## tetragonal Zn$_2$SnO$_4$ (P4$_1$22), silicon interstitial (Si$_{\mathrm{i}}$)
r²SCAN with HSE06 band edges results
remark: a lower state may be missing; a further charge may be stable
lowest stable charge: 3 e